First-principles data

With the Bethe-Salpeter equation (on r2SCAN's bands), we obtain for rhombohedral BiTl3F6 (R3, no. 146) a binding energy of the lowest singlet exciton by the Bethe-Salpeter equation of 0.698 eV, a height of the first bright exciton above the lowest singlet of 0.000 meV, a total oscillator strength of the first bright exciton of 5.78 per nm³, a best-polarised oscillator strength of the first bright exciton of 17.3 per nm³ and a height of the lowest singlet exciton above the lowest triplet of 484.7 meV.
With the Bethe-Salpeter equation (on r2SCAN's bands), we obtain for orthorhombic TaCuRb2S4 (Fddd, no. 70) a binding energy of the lowest singlet exciton by the Bethe-Salpeter equation of 1.137 eV, a height of the first bright exciton above the lowest singlet of 360 meV, a separation of the lowest singlet from the first that isn't dark of 0.000 meV, a total oscillator strength of the first bright exciton of 0.16 per nm³, a best-polarised oscillator strength of the first bright exciton of 0.5 per nm³ and a height of the lowest singlet exciton above the lowest triplet of 234.0 meV.
With the Bethe-Salpeter equation (on r2SCAN's bands), we obtain for tetragonal Ta2O3F4 (P4/m, no. 83) a binding energy of the lowest singlet exciton by the Bethe-Salpeter equation of 1.666 eV, a height of the first bright exciton above the lowest singlet of 312 meV, a separation of the lowest singlet from the first that isn't dark of 4 meV, a total oscillator strength of the first bright exciton of 1.89 per nm³, a best-polarised oscillator strength of the first bright exciton of 5.7 per nm³ and a height of the lowest singlet exciton above the lowest triplet of 19.3 meV.
Calculations on AgGaBr4 (P-42c) with the Bethe-Salpeter equation (on r2SCAN's bands) yield a binding energy of the lowest singlet exciton by the Bethe-Salpeter equation of 0.586 eV, a height of the first bright exciton above the lowest singlet of 0.000 meV, a total oscillator strength of the first bright exciton of 0.90 per nm³ and a best-polarised oscillator strength of the first bright exciton of 2.7 per nm³.